When LaRu2Al intermetallic (R-3m) is calculated with r2SCAN meta-GGA, the E_form is -0.38 eV atom⁻¹.
We ran HSE06 hybrid DFT on NaSbS2 (P4122) and found that its E_form is -0.73 eV atom⁻¹.
We ran r2SCAN+rVV10 on the platinum tin sulfide PtSnS (P213) and found that its E_form is -0.68 eV atom⁻¹.
We ran r2SCAN meta-GGA on rubidium cyanate (P4/nmm) and found that its E_form is -1.07 eV atom⁻¹.
When KBa2ClF4 (P4/mmm) is calculated with r2SCAN meta-GGA, the E_form is -3.53 eV atom⁻¹.
When the praseodymium platinum antimonide PrPtSb (P63mc) is calculated with r2SCAN meta-GGA, the E_form is -1.27 eV atom⁻¹.
We ran DFT (PBEsol) on LaZn3Ga (I4mm) and found that its E_form is -0.44 eV atom⁻¹.
When RbLiSO4 (I-4) is calculated with HSE06 hybrid DFT, the E_form is -1.95 eV atom⁻¹.
We ran r2SCAN meta-GGA on CsWO2(AsO4) (Fddd) and found that its E_form is -1.97 eV atom⁻¹.
We ran r2SCAN meta-GGA on the zinc gold bromide ZnAu2Br4 (Ima2) and found that its E_form is -0.49 eV atom⁻¹.
When Ba2YbTl2H2 (I4/mmm) is calculated with r2SCAN meta-GGA, the E_form is -0.56 eV atom⁻¹.
When Ba2BrF2 (P4mm) is calculated with optB86b-vdW, the E_form is -3.08 eV atom⁻¹.
When magnesium bromide (Pnma) is calculated with r2SCAN+rVV10, the E_form is -1.69 eV atom⁻¹. Measurements on MgBr2 (P-3m1) find a formation enthalpy of -519 kJ/mol (298 K).
When the sodium palladium hydride Na2PdH4 (I4/mmm) is calculated with r2SCAN meta-GGA, the E_form is -0.31 eV atom⁻¹.
When the lithium mercury bromide Li2HgBr4 (Pmn21) is calculated with DFT (PBEsol), the E_form is -1.06 eV atom⁻¹.
When the cesium scandium oxide CsScO2 (I-42d) is calculated with DFT (PBEsol), the E_form is -2.75 eV atom⁻¹.
We ran optB86b-vdW on gold cyanide (P6mm) and found that its E_form is 0.38 eV atom⁻¹.
We ran r2SCAN+rVV10 on the barium chromium hydride BaCrH3 (Pm-3m) and found that its E_form is -0.32 eV atom⁻¹.
We ran r2SCAN+rVV10 on TlBa2Br3F2 (I4/mmm) and found that its E_form is -2.78 eV atom⁻¹.
When the sodium calcium gold antimonide Na2Ca3AuSb3 (Imm2) is calculated with HSE06 hybrid DFT, the E_form is -0.78 eV atom⁻¹.
We ran r2SCAN meta-GGA on Si2B3ON5 (Cm) (NSP calculation) and found that its E_form is -1.53 eV atom⁻¹.
When the cesium lanthanum telluride Cs5LaTe8 (I-4) is calculated with r2SCAN+rVV10, the E_form is -1.11 eV atom⁻¹.
We ran r2SCAN meta-GGA on Cu2Al2Se3S (C2) and found that its E_form is -0.80 eV atom⁻¹.
When NaAgIn4Pb (P4/nmm) is calculated with r2SCAN+rVV10, the E_form is -0.10 eV atom⁻¹.